Compound & Space group & Theory & Pressure coefficient of the band gap dE_g/dP [meV/GPa] & Calculated band gap volume deformation potential [eV] & Calculated aV (lowest direct gap) [eV] & Bulk modulus −V(∂P/∂V) [GPa] \\
\hline
BaBiO(BO3) & Pnma, #62 & DFT (r2SCAN) & -13.4 & 0.68 & 0.70 & 50.6 \\